Simulation summary

We ran HSE06 on an Ag atom occupying a Rh lattice site (Ag_{Rh}) in MgRh2NiC (space group No. 123) (1 in every 12 substituted) and found that its substitution energy is 2.4 eV.
We ran BLYP on Sc3Hf5N8 (space group No. 166) and found that its density of states within about 0.4 eV of the Fermi level is 0.263 states/eV per atom.